Calculated properties

amorphous In-Ga-Zn oxide (In:Ga:Zn = 3:1:2), Ga atom (bonded to 5 O; 3.15 Å from the defect) at an O vacancy (charge +2; the missing O was bonded to 2 In and 1 Ga; nearest metals Ga at 2.4 Å, In at 2.6 Å, Ga at 3.2 Å, In at 3.3 Å and Zn at 3.4 Å) by r2SCAN (remark: not checked against measurements; a learned potential made the glass; without the cell's charged background, about 0.2 eV higher per unit of positive charge; with the core hole its sign may differ) → initial-state Ga 1s core-level binding energy shift relative to the Ga average in the defect-free film 0.38 eV, initial-state contribution to the Ga 1s binding energy shift, referenced to the same atom with no defect present 0.07 eV
bare Co(0001), ordered monolayer of the sulfonic acid C4H10O3S (R-SO3H → RSO3* + ½ H2, R = butyl), 3.17 molecules per nm², 1 per cell by r2SCAN+rVV10 on rev-vdW-DF2 geometries (remark: not checked against measurements) → energy change per molecule on reaction of the gas with the uncoated surface (negative if energy is released) -1.78 eV, bare-substrate work function 5.14 eV
monoclinic Ga$_{2}$O$_{3}$, native gallium interstitial, net spin 1 μB at charge +2 and 0 μB at charge +1 by HSE06 + one-dimensional multiphonon theory (remark: one charge is never the lowest (negative U); from an extrapolated curve; near or past the s-wave limit, so it only shows fast capture; such values missed their lab check badly, and real capture can be far faster) → direct non-radiative multiphonon capture cross-section for electrons at 300 K, defect initially in charge state +2 4.3e-12 cm², direct non-radiative multiphonon capture cross-section for electrons at 150 K, defect initially in charge state +2 8.8e-12 cm², direct non-radiative multiphonon capture cross-section for electrons at 450 K, defect initially in charge state +2 2.8e-12 cm², C$_{n}$ (300 K, direct multiphonon capture, defect charge q = +2 before capture) 9.7e-05 cm³/s, apparent activation energy for thermally activated electron capture, from σ$_{n}$(T) near 300 K, capture at charge +2 -0.03 eV
a regular B-N bond near the interface of h-BN on monolayer WSe2, 1.9 Å into the h-BN from interface 1, total charge 0, reaction: among the atoms of B-N + H2, a step that breaks H-H and forms B-H and N-H by HSE06+D3(BJ) (remark: one path at one site in one model; a more direct path may be much lower; may include a change elsewhere in the stack; not checked against measurements) → energy at the top of the minimum-energy path relative to the unreacted neutral site and isolated H$_{2}$ 2.97 eV
isolated Ag adatom on free-standing 1H-phase monolayer MoS$_{2}$ with one S vacancy in the top surface, strained biaxially by +6% (tensile) by RPBE on r2SCAN+rVV10 geometries (remark: not checked against measurements; from below, a trap on the path costs more to leave) → top-to-bottom penetration barrier (E$_{b}$) from the as-landed adsorbed state 3.16 eV, crossing barrier from the lower face to the upper face, with the landed adatom as initial state 1.86 eV
CuInP$_{2}$S$_{6}$ single layer adopting the CuInP$_{2}$S$_{6}$-type lattice, at +1% biaxial strain, in a form with the mobile ion in the middle plane, moved towards the other metal, on the polar form's lattice by r2SCAN+rVV10 (remark: not checked against measurements) → total energy referenced to the polar configuration 241.65 meV per 10-atom cell
metal-to-metal interface of fcc Cu(111) with an interfacial Si dose of 3 × 10¹⁴ at/cm², listed from the bottom up, close-packed rows parallel, the two leads twinned by RPBE (remark: the same calculation in r2SCAN missed its lab check; an idealized interface) → W$_{sep}$,min 2.08 J/m2
C15 LaRh2 (Fd-3m), r2SCAN structure by HSE06 + Boltzmann transport with a constant mean free path (remark: the same calculation in r2SCAN missed its lab check) → normal Hall coefficient at 295 K (low field, negative for n-type conduction) 2.67 ×10⁻¹⁰ m³/C
acetylacetone (enol) adsorbed on AlN(0001), with NH2 on three in four of the top Al atoms and NH3 on the rest, coverage 1.00 per nm², intact by RPBE-D3//r2SCAN+rVV10 (remark: not checked against measurements; the slab has an unscreened polarization field) → adsorption energy, defined as E(adsorbate/surface) − E(surface) − E(free adsorbate) -0.57 eV
H-passivated Ge(100)-2×1 surface made up of H–Ge–Ge–H dimers, gain peak (mostly the skeletal bend at N bonded to two C and Hf) in the infrared difference spectrum (after less before, reacting groups only, field normal to the surface, 20 cm-1 line width) of the step Ge-H* + Hf(NEtMe)4 → Ge-Hf(NEtMe)3* + HNEtMe, 1.3 nm² cell by r2SCAN+rVV10 (remark: not checked against measurements; this method's intensities are noisy on Si and Ge, and weak ones by twofold or more; the product may have lower forms) → gain in integrated IR intensity per cell, taken as that of one line of matching height 17 km/mol
H-passivated Si(111), one H per top Si, reaction Si-H* + Hf(NEtMe)4 → Si-Hf(NEtMe)3* + HNEtMe (ligand exchange on a hydrogen-ended surface), 1.15 nm² cell by RPBE//r2SCAN+rVV10 (remark: not checked against measurements; crowded by its periodic images) → energy barrier measured from the adsorbed state 0.97 eV, apparent activation energy (TS relative to the separated reactants) 1.57 eV, reverse reaction barrier relative to the adsorbed product state -0.14 eV
clean tungsten (110) surface, tetrakis(dimethylamido)hafnium adsorbed on a full inhibitor layer of ethanethiol (bound by EtSH → C2H5S* + ½ H2; 6.1 per nm²), 1.48 nm² cell, gas at 10 Pa by transition-state theory on optB88-vdW//r2SCAN+rVV10 (remark: not checked against measurements; with estimated vibrations) → log10 θ$_{eq}$ of the intact molecule at 250 °C, neglecting reactions -9.3
GaN, magnesium–vacancy complex (Mg$_\text{Ga}$–V$_\text{N}$), charge +1, spin 1/2, about Cs symmetry, nucleus: N with 4 Ga at 1.90 to 1.97 Å, 1.9 Å from the atom with the most spin, mean of 2 alike by PBEsol on HSE06 geometries (remark: this charge is never the stable one) → isotropic ¹⁴N hfcc 5.31 MHz, ¹⁴N dipolar HFCC A$_{dip}$ (A∥ = A$_{iso}$ + 2A_dip) 1.49 MHz, e²Qq/h (¹⁴N) 0.68 MHz, Voronoi atomic spin population ρ 0.030 electrons
OH-terminated 4H-SiC(0001) (one OH per surface Si atom), reaction O-H* + HfCl4 → O-HfCl3* + HCl, 0.98 nm² cell, gas at 10 Pa by transition-state theory on r2SCAN+rVV10 (remark: this method missed its lab check on sticking probabilities; an unconfirmed saddle; on the hexagonally stacked one of this polytype's two terraces; with estimated vibrations) → activation energy of the reaction from the adsorbed state, from the local Arrhenius slope at 250 °C 0.35 eV, log10 A (s⁻¹), reaction from the adsorbed state, 250 °C 13.9, log10(k/s⁻¹) from the adsorbed state at 250 °C 10.5, log10 of the reverse rate constant in s⁻¹ at 250 °C 5.6, log10 of the reaction probability at 250 °C 0.0
O-loss channel forming MnBr⁻ in DEA to gaseous MnOBr by PBE0-D3(BJ)//ωB97X-D3(BJ) (remark: not checked against measurements) → thermochemical threshold at 0 K 2.65 eV
gas-phase dissociative electron attachment e⁻ + NiH(dmap) → Ni(dmap) + H⁻, dmap: 1-dimethylamino-2-propoxo by PBE0-D3(BJ)//ωB97X-D3(BJ) (remark: not checked against measurements) → thermochemical threshold at 0 K 2.22 eV